| Formula | Symmetry | Case | Method | Remark | Result | measured |
|---|---|---|---|---|---|---|
| Au2CdSiSe2Te2 | Fmm2 | - | DFT (r2SCAN) | - | theoretical density 7.005 g cm⁻³; mean NN distance 2.508 Å; cell parameter a 8.637 Å; lattice constant b 8.734 Å; cell length c 11.91 Å; average of the 4 shortest interatomic distances from the Au site 2.666 Å | - |
| Na2PbGeTe3Se | Cm | - | DFT (r2SCAN) | - | theoretical density 5.376 g cm⁻³; mean NN distance 2.683 Å; cell parameter a 7.873 Å; lattice constant b 11.31 Å; cell length c 6.554 Å; angle β between the conventional lattice vectors a and c 123.5 ° | - |
| VRuAuZn | F-43m | - | DFT (r2SCAN) | - | theoretical density 11.88 g cm⁻³; mean NN distance 2.660 Å; cell parameter a 6.143 Å; average of the 8 shortest interatomic distances from the Au site 2.660 Å | - |
| Mg2Zn4S3Te3 | P3m1 | - | DFT (r2SCAN) | - | theoretical density 4.333 g cm⁻³; mean NN distance 2.472 Å; cell parameter a 4.138 Å; cell length c 20.39 Å; average of the 4 shortest interatomic distances from the Mg site 2.598 Å | - |
| LaPdGaN | P4/nmm | - | DFT (r2SCAN) | - | theoretical density 7.771 g cm⁻³; mean NN distance 2.186 Å; cell parameter a 3.931 Å; cell length c 9.100 Å; average of the 8 shortest interatomic distances from the Pd site 2.635 Å | - |
| ordered Mo0.25W0.75 | P2/m | - | DFT (r2SCAN) | - | theoretical density 16.96 g cm⁻³; mean NN distance 2.739 Å; cell parameter a 2.742 Å; lattice constant b 4.474 Å; cell length c 5.249 Å; angle β between the conventional lattice vectors a and c 100.0 ° | - |
| Ti3Ru | Fm-3m | - | DFT (r2SCAN) | doubtful: the cells may be in different spin or electronic states, so their differences needn't come from the stated change | theoretical density 6.594 g cm⁻³; mean NN distance 2.715 Å; cell parameter a 6.270 Å; average of the 8 shortest interatomic distances from the Ru site 2.715 Å | - |
| La3CoAl3Si2 | P-62m | - | DFT (r2SCAN) | - | theoretical density 5.221 g cm⁻³; mean NN distance 2.801 Å; cell parameter a 7.176 Å; cell length c 4.371 Å; average of the 9 shortest interatomic distances from the Co site 2.762 Å | - |
| AlN | Fm-3m | -2.4% isotropic strain within the (001) plane | DFT (r2SCAN) | - | theoretical density 4.256 g cm⁻³; mean NN distance 1.970 Å; smallest first-neighbour distance of nitrogen 1.970 Å; longest N–X distance (X = first-shell neighbor) 2.059 Å; strain component in the direction normal to (001) 2.006 % | unstrained AlN (wurtzite, P63mc): density 3.26 g/cm³ (300 K) |
| CaY2SbN | P4/mmm | - | DFT (r2SCAN) | - | theoretical density 5.339 g cm⁻³; mean NN distance 2.587 Å; cell parameter a 4.762 Å; cell length c 4.851 Å; average of the 2 shortest interatomic distances from the Y site 2.381 Å | - |
| ordered In0.6Ga0.4P0.4As0.6 | C2 | - | DFT (r2SCAN) | - | theoretical density 5.126 g cm⁻³; mean NN distance 2.452 Å; cell parameter a 13.05 Å; lattice constant b 5.854 Å; cell length c 9.208 Å; angle β between the conventional lattice vectors a and c 134.8 ° | - |
| TlBiSTe | R3m | - | hybrid DFT (HSE06) | - | theoretical density 7.562 g cm⁻³; mean NN distance 3.006 Å; cell parameter a 4.310 Å; cell length c 23.46 Å; average of the 6 shortest interatomic distances from the Tl site 3.362 Å | - |
| LaYLuF3Br6 | Cm | - | r2SCAN+D3(BJ) | - | theoretical density 4.437 g cm⁻³; mean NN distance 2.464 Å; cell parameter a 6.068 Å; lattice constant b 12.72 Å; cell length c 9.487 Å; angle β between the conventional lattice vectors a and c 106.3 ° | - |
| IrCu | P4/nmm | - | DFT (r2SCAN) | - | theoretical density 16.31 g cm⁻³; mean NN distance 2.567 Å; cell parameter a 2.726 Å; cell length c 7.010 Å; average of the 12 shortest interatomic distances from the Ir site 2.672 Å | - |
| YNi3Au2 | P6/mmm | - | DFT (r2SCAN) | - | theoretical density 11.43 g cm⁻³; mean NN distance 2.630 Å; cell parameter a 5.113 Å; cell length c 4.229 Å; average of the 6 shortest interatomic distances from the Au site 2.579 Å | - |
| LaCuC2 | Cmcm | - | DFT (r2SCAN) | - | theoretical density 6.685 g cm⁻³; mean NN distance 1.898 Å; cell parameter a 4.464 Å; lattice constant b 9.826 Å; cell length c 5.130 Å; average of the 4 shortest interatomic distances from the Cu site 2.235 Å | - |
| ordered In0.5Al0.5P0.5As0.5 | P-4m2 | - | DFT (r2SCAN) | - | theoretical density 4.250 g cm⁻³; mean NN distance 2.475 Å; cell parameter a 4.087 Å; cell length c 11.59 Å; average of the 4 shortest interatomic distances from the As site 2.534 Å | - |
| Ba2Hf3S8 | C2/m | - | DFT (r2SCAN) | - | theoretical density 4.990 g cm⁻³; mean NN distance 2.607 Å; cell parameter a 14.96 Å; lattice constant b 7.624 Å; cell length c 6.553 Å; angle β between the conventional lattice vectors a and c 108.2 ° | - |
| BaSnSeTe | Pmm2 | - | hybrid DFT (HSE06) | - | theoretical density 5.115 g cm⁻³; mean NN distance 3.045 Å; cell parameter a 4.546 Å; lattice constant b 6.448 Å; cell length c 5.124 Å; average of the 6 shortest interatomic distances from the Ba site 3.373 Å | - |
| BiAsTe3 | P21/m | - | DFT (PBEsol) | - | theoretical density 6.941 g cm⁻³; mean NN distance 2.900 Å; cell parameter a 7.078 Å; lattice constant b 4.156 Å; cell length c 11.00 Å; angle β between the conventional lattice vectors a and c 99.68 ° | - |
| Y3InCu4O8 | R-3m | - | DFT (r2SCAN) | - | theoretical density 5.289 g cm⁻³; mean NN distance 1.927 Å; cell parameter a 6.965 Å; cell length c 17.12 Å; average distance from Y to its 6 nearest neighbors 2.278 Å; average distance from In to its 6 nearest neighbors 2.214 Å | - |
| BaIBr | F-43m | - | r2SCAN+D3(BJ) | - | theoretical density 4.473 g cm⁻³; mean NN distance 3.462 Å; average distance from I to its 4 nearest neighbors 3.462 Å; average distance from Br to its 4 nearest neighbors 3.462 Å | BaIBr (Pnma): density 5.2 g/cm³ (single crystal, Eu-doped) |
| ordered In0.6Al0.4P0.6Sb0.4 | Imm2 | - | hybrid DFT (HSE06) | - | theoretical density 4.581 g cm⁻³; mean NN distance 2.504 Å; cell parameter a 4.203 Å; lattice constant b 21.33 Å; cell length c 5.942 Å; average distance from In to its 4 nearest neighbors 2.672 Å | - |
| CrGaNbVO8 | Cm | - | hybrid DFT (HSE06) | - | theoretical density 4.511 g cm⁻³; mean NN distance 1.787 Å; cell parameter a 8.429 Å; lattice constant b 5.661 Å; cell length c 6.073 Å; angle β between the conventional lattice vectors a and c 90.19 ° | - |
| TaNi2Cu | I4/mmm | - | DFT (r2SCAN) | - | theoretical density 12.16 g cm⁻³; mean NN distance 2.579 Å; cell parameter a 3.716 Å; cell length c 7.154 Å; average of the 12 shortest interatomic distances from the Ta site 2.595 Å | - |
| Mg4CdZnSe6 | P2/m | - | DFT (PBEsol) | - | theoretical density 5.101 g cm⁻³; mean NN distance 2.706 Å; cell parameter a 6.693 Å; lattice constant b 3.861 Å; cell length c 9.434 Å; angle β between the conventional lattice vectors a and c 90.10 ° | - |
| ordered GeSSe0.5Te0.5 | P3m1 | - | r2SCAN+rVV10 | - | theoretical density 5.139 g cm⁻³; mean NN distance 2.538 Å; cell parameter a 3.521 Å; cell length c 12.52 Å; average of the 6 shortest interatomic distances from the Ge site 2.568 Å | - |
| VZn2 | P6/mmm | - | DFT (r2SCAN) | not the ground state; doubtful | theoretical density 7.377 g cm⁻³; mean NN distance 2.512 Å; cell parameter a 4.146 Å; cell length c 2.748 Å; average of the 11 shortest interatomic distances from the Zn site 2.658 Å | - |
| PdZnSb2 | P-3m1 | - | DFT (r2SCAN) | - | theoretical density 8.000 g cm⁻³; mean NN distance 2.693 Å; cell parameter a 4.374 Å; cell length c 5.203 Å; average of the 8 shortest interatomic distances from the Zn site 2.827 Å | - |
| ordered BeSe0.5S0.5 | Cmmm | - | hybrid DFT (HSE06) | - | theoretical density 3.272 g cm⁻³; mean NN distance 2.129 Å; cell parameter a 8.460 Å; lattice constant b 8.720 Å; cell length c 3.551 Å; average distance from S to its 4 nearest neighbors 2.111 Å | - |
| ZrAlZn | I4mm | - | DFT (r2SCAN) | - | theoretical density 5.852 g cm⁻³; mean NN distance 2.762 Å; cell parameter a 3.064 Å; cell length c 11.10 Å; average of the 13 shortest interatomic distances from the Al site 2.947 Å | - |
| Y2SiSe | P4/mmm | - | DFT (r2SCAN) | - | theoretical density 4.828 g cm⁻³; mean NN distance 2.896 Å; cell parameter a 4.113 Å; cell length c 5.792 Å; average of the 6 shortest interatomic distances from the Y site 2.904 Å | - |